At the HISS level, a Si vacancy near the SiO2/4H-SiC interface on the polar faces (model 3) (4H-SiC (0001) (Si face) against SiO2, interface 1, 0.6 Å deep on the 4H-SiC side, C_3O_1 site) (remark: one site in one model; one charge is only metastable; includes a wider rearrangement of the stack; the same calculation in HSE06 missed its lab check) shows a -3/-4 trap level above the valence band edge of 4H-SiC of 4.11 eV.